According to rev-vdW-DF2//r2SCAN+rVV10, SiPh(OMe)3 adsorbed on bare Cu2O(111) (undissociated, 0.81 molecules/nm²) (remark: not checked against measurements; the surface is metastable, as it has a lower form) has an adsorption energy (negative if bound) of -1.97 eV. At the rev-vdW-DF2 level, Ru(C2H5)Cp(CO)2 adsorbed on Ru(0001) precovered with 3.8 NH per nm² (in-plane cell area 1.59 nm²) shows a shortest bond between an Ru atom of the adsorbate and an Ru atom of the surface of 2.78 angstrom, a nearest-neighbour C_ads–Ru_surf distance of 2.01 angstrom, a nearest-neighbour O_ads–Ru_surf distance of 2.22 angstrom, a longest ruthenium-carbon bond length in the adsorbate of 2.32 angstrom, a largest C-C bond length inside the adsorbate of 1.52 angstrom and a longest carbon-oxygen bond length in the adsorbate of 1.27 angstrom. At the PBE0-D3(BJ)//ωB97X-D3(BJ) level, the dissociation of GeBrI into GeI and Br in the gas phase (remark: not checked against measurements) shows a bond dissociation energy at 0 K of 3.39 eV. According to PBE0-D3(BJ)//ωB97X-D3(BJ), the gas-phase dissociative electron attachment e⁻ + InMe3 → InMe2⁻ + CH3 (remark: not checked against measurements) has a thermochemical threshold at 0 K of 1.44 eV.